1. Al6C3N2 in R-3m, (0001) surface: DFT-r2SCAN adsorption energy of the undissociated CH4 molecule with the r²SCAN meta-GGA -0.07 eV